DFT-PBEsol run on MgSe2TeZn2 [P3m1, trigonal] finished: electron effective mass = 0.12 m_e
optB88-vdW run on Mg6SbAs3 [Cm] (remark: doubtful) finished: electron effective mass = 0.23 m_e
DFT-PBE run on antifluorite Rb2S [Fm-3m] finished: electron effective mass = 0.34 m_e
revPBE run on rock-salt FNa [Fm-3m, cubic], P = 4.5 GPa finished: electron effective mass = 0.58 m_e